DFT (r2SCAN) run on LaIr4B4 (P42/n) finished: density = 13.39 g/cm³, cohesive energy = 6.99 eV/atom, states at Fermi level = 0.248 per eV per atom
DFT (r2SCAN) run on Sr3Pr4O9 (R3) finished: density = 5.53 g/cm³, energy above competing phases = 107 meV/atom
DFT (r2SCAN) run on GdRhBi (F4̄3m) finished: density = 10.50 g/cm³, energy above competing phases = -28 meV/atom, cohesive energy = 4.72 eV/atom, states at Fermi level = 0.98 per eV per atom
DFT (r2SCAN) run on Ba₄Mg (I4/mmm) finished: density = 3.32 g/cm³, cohesive energy = 1.97 eV/atom
DFT-PBE run on ZrNbCo (Fddd) finished: density = 8.00 g/cm³, cohesive energy = 6.26 eV/atom, states at Fermi level = 1.10 per eV per atom
DFT (r2SCAN) run on GdFeB₂ (Pnma) finished: density = 8.23 g/cm³, cohesive energy = 5.64 eV/atom, states at Fermi level = 0.15 per eV per atom
r2SCAN+U run on LiMnFe₂O₄ (P1) finished: density = 5.05 g/cm³
DFT (r2SCAN) run on BiCuMo₂O₈ (I4̄) finished: density = 6.54 g/cm³, energy above competing phases = 39 meV/atom, cohesive energy = 5.07 eV/atom